Simulation summary

- RuTeSe in Pbca: DD-r2SCANH with spin-orbit coupling minimum direct energy gap less the fundamental gap with the dielectric-dependent hybrid DD-r²SCANH 0.00 eV
- Be2SiO4 in #122: DD-r2SCANH minimum direct energy gap less the fundamental gap with the dielectric-dependent hybrid DD-r²SCANH 0.06 eV
- Cs2Rb2PdTe2Cl2 in #65: DD-r2SCANH with spin-orbit coupling minimum direct energy gap less the fundamental gap with the dielectric-dependent hybrid DD-r²SCANH 0.94 eV
- perovskite LaScO3: DD-r2SCANH with spin-orbit coupling minimum direct energy gap less the fundamental gap with the dielectric-dependent hybrid DD-r²SCANH 0.00 eV
- SiS2F12 in #148: DD-r2SCANH minimum direct energy gap less the fundamental gap with the dielectric-dependent hybrid DD-r²SCANH 0.28 eV
- TlInSe2 in #122: DD-r2SCANH with spin-orbit coupling minimum direct energy gap less the fundamental gap with the dielectric-dependent hybrid DD-r²SCANH 0.21 eV
- ZnZrO3 in #161: DD-r2SCANH with spin-orbit coupling minimum direct energy gap less the fundamental gap with the dielectric-dependent hybrid DD-r²SCANH 0.00 eV
- Li2TaNbO6 in R3: DD-r2SCANH with spin-orbit coupling minimum direct energy gap less the fundamental gap with the dielectric-dependent hybrid DD-r²SCANH 0.08 eV
- Cd2AlTaO6 in #146: DD-r2SCANH with spin-orbit coupling minimum direct energy gap less the fundamental gap with the dielectric-dependent hybrid DD-r²SCANH 0.18 eV
- BaGa2Te4 in #97: DD-r2SCANH with spin-orbit coupling minimum direct energy gap less the fundamental gap with the dielectric-dependent hybrid DD-r²SCANH 0.60 eV
- BaPbHf2O6 in R3: DD-r2SCANH with spin-orbit coupling minimum direct energy gap less the fundamental gap with the dielectric-dependent hybrid DD-r²SCANH 0.10 eV
- α-PbO2-type GeO2: DD-r2SCANH with spin-orbit coupling minimum direct energy gap less the fundamental gap with the dielectric-dependent hybrid DD-r²SCANH 0.00 eV